DFT results

Q: What does HSE06 give for CaSnN2 in R-3m?
A: The net magnetization is 0.00 μB/atom.

Task: estimate the r²SCAN+rVV10 result for Cd₃OPb in Pm3̄m.
Answer: net magnetization 0.00 μB/atom

Task: estimate the r²SCAN+rVV10 result for ordered K₀.₆Na₀.₄I in Immm.
Answer: net magnetization 0.00 μB/atom

Task: estimate the r²SCAN result for Al₂PdRh in Fm3̄m.
Answer: net magnetization 0.00 μB/atom

Q: What does r²SCAN give for As₂Ba₃O₈ in R3̄m?
A: The net magnetization is 0.00 μB/atom.

Q: What does r²SCAN+rVV10 give for AlTcTh in Imm2?
A: The net magnetization is 0.00 μB/atom.

Task: estimate the r²SCAN result for La3Cd2C in P4132.
Answer: net magnetization 0.00 μB/atom

Task: estimate the r²SCAN result for F₅HfK in Cmcm.
Answer: net magnetization 0.00 μB/atom

Q: What does r²SCAN give for O₆RbTe₂Y in Pnma?
A: The net magnetization is 0.00 μB/atom.

Task: estimate the PBEsol result for AlNa₂O₂ in R3̄m.
Answer: net magnetization 0.00 μB/atom

Q: What does r²SCAN+rVV10 give for O₃Sb₂ in P2₁?
A: The net magnetization is 0.00 μB/atom.

Task: estimate the r²SCAN result for YGeS in P4/nmm.
Answer: net magnetization 0.00 μB/atom